Calculated properties

the aqueous cleavage of the Ge-Ge bond of GeH2(GeH3)-GeH3 (a cluster model of germanium) by two HF (3 more waters included explicitly, 1 mol dm⁻³ etchant with its components already associated, proceeds directly with no adduct) was studied in ωB97M-V/SMD//B3LYP-D4 (remark: this method missed its lab check), where its relative Gibbs energy of the pre-reactive complex (25 °C, separated reactants as zero) equals 31.4 kJ/mol, its relative free energy of the TS (Ge-F formation, Ge-Ge cleavage and 5 H transfers, separated reactants = 0, 25 °C) equals 163.2 kJ/mol and its Gibbs free energy of the product complex relative to the separated reactants at 25 °C equals 33.1 kJ/mol.

Within rev-vdW-DF2 with HSE06 band edges, a boron substitutional on zinc in tetragonal Zn2SnO4 (P4122) (at the 4a Wyckoff position, CN = 6 (O), d_avg = 2.13 Å, Δμi = 0 for all exchanged species, referenced to the pure elements) (remark: not checked against measurements) is found to have a defect formation energy E^f for a mid-gap Fermi level of -1.73 eV and a stable charge state q at midgap EF of 1 e.

Within GGA-PBEsol, In and Y co-doped wurtzite AlN (16.7% and 16.7% of cation sites, respectively) (0 GPa, Al32In8Y8N48 quasirandom supercell, single configuration) (remark: the same calculation in r2SCAN+rVV10 missed its lab check) is found to have an ε∞ (E ⊥ c) of 5.58 and an extraordinary component of the high-frequency dielectric tensor, E ∥ c of 5.78.

Within PBEsol (partly with r2SCAN force constants) + T-matrix and Boltzmann transport, iron at an interstitial site in cubic C (Fd-3m) (q = -1, 1 unpaired spin, defect density 1e20 cm⁻³, without phonon-carrier scattering) (remark: the same calculation in r2SCAN missed its lab check on dopants that give free carriers; leaves out scattering by the defect's spin or reorientation; rough, as its spin state depends on the k-points; sensitive to a small gap between the defect's levels) is found to have a κL reduction at 300 K of 87 % and an additional thermal resistivity at 300 K of 3.0 m K/kW.

gaseous SiCl3(OtBu)⁻ (doublet, anion of: (tert-butoxy)trichlorosilane) was studied in ωB97X-D3(BJ), where its largest angle subtended at Si by Cl and O equals 101 °.

vacant O site in low-density amorphous InGaZnO4 (mass density 5.24 g/cm³) (site-averaged) was studied in DD-PBE0 (remark: a learned potential made the glass; may be too deep; leaves out levels buried in the valence band, so may be too shallow), where its Ed − EC (filled KS defect level), q = 0 equals -2.80 eV.

Within harmonic transition-state theory on rev-vdW-DF2, the reaction Ta((CH3)3CN)(N(CH3)2)* → Ta((CH3)3CN)* + N(CH3)2* on Si-terminated TaSi2(10-12) (remark: this method missed its lab check on barriers; the barrier may be too low, as DFT didn't follow the whole path) is found to have a log₁₀ of the forward rate constant kf (s⁻¹) at 200 °C of -0.2, a log₁₀ of the forward rate constant kf (s⁻¹) at 300 °C of 1.9, a log₁₀ of the forward rate constant kf (s⁻¹) at 400 °C of 3.4 and a log10 of the backward rate constant in site⁻¹ s⁻¹ at 300 °C and unit coverages of 6.6.

The reaction O-H* + Ir(acac)3 → O-Ir(acac)2* + Hacac (Ir(acac)3 = tris(acetylacetonato)iridium) at a full inhibitor layer of (dimethylamino)trimethylsilane (bound by SiMe3(NMe2) + H* → SiC3H9* + C2H7N; 2.8 per nm²), less one molecule per cell, on amorphous SiO2 with 4.1 OH/nm² (cell footprint 1.45 nm²) was studied in r2SCAN+rVV10 (remark: not checked against measurements; from a constrained structure, not a true saddle; one patch of a glass that a learned potential made; the slab has a lower form; the top may be a constrained point on the way into the layer), where its transition-state energy relative to the separated reactants equals 1.13 eV.